DFT results

We ran PBEsol on a periodically ordered alloy containing 1 Cd_Al per 8 Al lattice sites in AlN (P63mc) (wurtzite structure, neutral Al7CdN8 cell of symmetry P3m1, in shear on (10-10) along [-12-10], other stresses relaxed) (remark: the magnetic moment jumps along the path) and found that its true shear stress at a shear strain of 21% is 13.3 GPa, its true shear stress at a shear strain of 22.3% is 13.4 GPa, its true shear stress at a shear strain of 24.5% is 13.2 GPa and its true shear stress at a shear strain of 28% is 10.3 GPa.
We ran HSE06 on an O vacancy with added H and F near the interface of amorphous SiO2 on amorphous InGaZnO4 (model 2) (1.7 Å into the amorphous SiO2 from interface 1) (remark: one site in one model; not checked against measurements) and found that its binding energy (positive if bound) relative to a free H atom and a free F atom (charge 0 before and after) is 8.96 eV and its binding energy (positive if bound) relative to a free H atom and a free F atom (Fermi level at the CBM of amorphous InGaZnO4) is 8.96 eV.
When the aqueous half-reaction [SnF3(OH)3]²⁻ + 2 H⁺ + 2 e⁻ ⇌ [SnF3(OH)]²⁻ + 2 H2O is calculated with ωB97M-V/C-PCM//B3LYP-D4 with no outer waters (remark: the same calculation in ωB97M-V/SMD missed its lab check), the standard half-cell reduction potential versus SHE is -0.06 V.
When SiH2I2* dissociation to SiHI2* + H* over Si-precovered, Si-terminated tetragonal MoSi2(112) (16.9 adatoms/nm²) (1.24 nm² cell) is calculated with RPBE//rev-vdW-DF2 (remark: the layer has a lower arrangement that the search missed; the surface itself rearranges; counts from the reactant's rearranged layer; a lower path, on which other bonds change too, may exist), the saddle-point energy with respect to the gaseous reactant is 0.68 eV.
We ran optB88-vdW//rev-vdW-DF2 on the reaction 3 MoO2I2(g) → Mo(s) + 2 MoOI3(g) + 2 O2(g) (remark: this method missed its lab check, putting depositions too far uphill) and found that its electronic energy change of the reaction, ΔE is 10.13 eV, its reaction free energy ΔG(T = 200 °C, p_i = 1 bar for each gas) is 9.27 eV, its reaction free energy ΔG(T = 300 °C, p_i = 1 bar for each gas) is 9.10 eV and its reaction free energy ΔG(T = 400 °C, p_i = 1 bar for each gas) is 8.92 eV.
We ran ωB97M-V//ωB97X-D3(BJ) on the breakup of the free negative ion PH2(SH)⁻ into PH(SH)⁻ and H fragments (remark: not checked against measurements) and found that its dissociation energy at 0 K is 1.89 eV.
We ran r²SCAN on hydrogen interstitial (H_i) in amorphous In-Zn oxide with In:Zn = 2:1 (168-atom sample no. 1) (remark: a learned potential made the glass; the activation energy is too high, to judge by measurements) and found that its effective long-range hopping barrier with the deepest site as energy zero, charge +1 is 1.25 eV.
We ran HSE06 on the B_i defect in ordered Sc0.125Al0.875N (Cm) (an ordered alloy, with the pure elements as reservoirs) (remark: a lower state may be missing; not checked against measurements) and found that its E_form at the VBM (q = -2) is 13.74 eV and its E_form at the VBM (q = -3) is 18.72 eV.
We ran rev-vdW-DF2//r2SCAN+rVV10 on SiF4 adsorbed on freestanding graphene (coverage 0.77 per nm², intact) (remark: not checked against measurements) and found that its energy of adsorption, negative when adsorption is favorable is -0.21 eV.
When the reaction MoCp2H2 → C10H11Mo* + H* (by C-H scission; MoCp2H2 = bis(cyclopentadienyl)dihydridomolybdenum) on bare Ru(0001) (1.01 nm² cell) is calculated with r2SCAN+rVV10 (remark: not checked against measurements), the reaction energy with the products still adsorbed, referenced to the separated reactants is -4.02 eV.
When SiClN(C(CH3)(NCH3))(CH3) adsorbed on Ru/Si-terminated CsCl-type RuSi(110) is calculated with rev-vdW-DF2 (remark: this method missed its lab check), the formation energy, gas references CH4, NH3, SiH4, HCl and H2 is 1.30 eV.
When CH3NH2 on Al/Ir-terminated IrAl(110) is calculated with RPBE//rev-vdW-DF2 (remark: the same calculation in rev-vdW-DF2 missed its lab check), the E_ad (negative = bound) is -0.51 eV and the formation energy relative to CH4(g), NH3(g) and H2(g) is 0.65 eV.